DFT results

Task: estimate the r2SCAN+rVV10 on rev-vdW-DF2 geometries result for an ordered monolayer of the silanetriol C12H28O3Si (O-H* + R-Si(OH)3 → O-Si(OH)2R* + H2O, R = dodecyl) on hydroxylated rutile SnO2(110), with 4.7 terminal OH and 4.7 bridging OH per nm² (Γ = 4.66 molecules nm⁻², 2/cell) (remark: this kind of calculation missed its lab check; sensitive to the slab's thickness; such changes were mostly too negative; the silanes aren't cross-linked; includes a rearrangement of the surface).
Answer: change in work function on coating (the step in the vacuum level, with no band bending) 0.15 eV

Task: estimate the rev-vdW-DF2 result for an ordered monolayer of the phosphonic acid C8H19O3P (R-PO(OH)2 → RPO3H* + H*, R = octyl, H* on a surface anion) on bare RuO2(110) (3.4 molecules per nm², 2 per cell) (remark: this kind of calculation missed its lab check; r2SCAN+rVV10's magnetism here may be an artefact; such changes were mostly too negative; without spin, though the layer may be magnetic).
Answer: change in work function on coating -0.35 eV

Task: estimate the optB88-vdW on rev-vdW-DF2 geometries result for an ordered monolayer of the carboxylic acid C13H10O2 (R-COOH → RCOO* + H*, R = biphenyl-4-yl, H* on a surface anion) on bare monoclinic ZrO2(-111) (4.51 molecules per nm², 2 per cell) (remark: this kind of calculation missed its lab check; such changes were mostly too negative).
Answer: change in work function on coating (the step in the vacuum level, with no band bending) -1.98 eV

Task: estimate the optB88-vdW on rev-vdW-DF2 geometries result for an ordered monolayer of the carboxylic acid C12H24O3 (R-COOH → RCOO* + H*, R = 11-hydroxyundecyl, H* on a surface anion) on bare rutile TiO2(110) (Γ = 5.23 molecules nm⁻², 2/cell) (remark: this kind of calculation missed its lab check; sensitive to the slab's thickness; such changes were mostly too negative; not every molecule is bonded to the surface; protons moved, so the layer isn't quite the equation's product).
Answer: change in work function on coating (the step in the vacuum level, with no band bending) -2.51 eV

Q: What does rev-vdW-DF2 give for an ordered monolayer of the carboxylic acid C5H10O2 (R-COOH → RCOO* + ½ H2, R = butyl) on (111) face of bare rhodium (Γ = 4.02 molecules nm⁻², 1/cell) (remark: this kind of calculation missed its lab check; such changes were mostly too negative)?
A: The change in work function on coating is -1.57 eV.

Task: estimate the optB88-vdW on rev-vdW-DF2 geometries result for an ordered monolayer of the amine C4H11N (R-NH2 → RNH2*, R = butyl) on bare CoSi2(111), ending in a Si-Co-Si trilayer (Γ = 5.47 molecules nm⁻², 2/cell) (remark: this kind of calculation missed its lab check; such changes were mostly too negative; noisy by about 0.05 eV; not every molecule is bonded to the surface).
Answer: change in work function on coating -2.73 eV

Q: What does rev-vdW-DF2 give for an ordered monolayer of the amine C12H27N (R-NH2 → RNH2*, R = dodecyl) on (111) face of bare palladium (Γ = 5.09 molecules nm⁻², 1/cell) (remark: this kind of calculation missed its lab check; r2SCAN+rVV10's magnetism here may be an artefact; such changes were mostly too negative)?
A: The change in work function on coating is -3.23 eV.

Task: estimate the optB88-vdW on rev-vdW-DF2 geometries result for an ordered monolayer of the thiol C4H10S (R-SH → RS* + ½ H2, R = butyl) on bare TiC(100) (5.36 molecules per nm², 1 per cell) (remark: this kind of calculation missed its lab check; such changes were mostly too negative; noisy by about 0.05 eV).
Answer: change in work function on coating -2.10 eV

Q: What does rev-vdW-DF2 give for an ordered monolayer of the thiol C7H8S (R-SH → RS* + H*, R = benzyl, H* on a surface anion) on bare α-Al2O3(0001) (2.56 molecules per nm², 1 per cell) (remark: this kind of calculation missed its lab check; such changes were mostly too negative)?
A: The change in work function on coating (the step in the vacuum level, with no band bending) is -0.94 eV.

Task: estimate the BEEF-vdW on rev-vdW-DF2 geometries result for an ordered monolayer of the thiol C4H10S (R-SH → RS* + ½ H2, R = butyl) on bare ZrN(100) (3.82 molecules per nm², 2 per cell) (remark: this kind of calculation missed its lab check; such changes were mostly too negative).
Answer: change in work function on coating 0.87 eV

Task: estimate the optB88-vdW on rev-vdW-DF2 geometries result for an ordered monolayer of C6H6O (R-OH → RO* + ½ H2, R = phenyl) on (110) face of bare tungsten (Γ = 4.72 molecules nm⁻², 2/cell) (remark: this kind of calculation missed its lab check; such changes were mostly too negative; noisy by about 0.05 eV; a ring has leant over, and binds through its carbons).
Answer: change in work function on coating -1.17 eV

Task: estimate the rev-vdW-DF2 result for an ordered monolayer of the alkyne C12H5F17 (Si-H* + R-C≡CH → Si-CH=CHR*, R = 1H,1H,2H,2H-perfluorodecyl) on Si(110), with one H on each top Si atom (3.19 molecules per nm², 2 per cell) (remark: this kind of calculation missed its lab check; such changes were mostly too negative).
Answer: change in work function on coating (the step in the vacuum level, with no band bending) 0.27 eV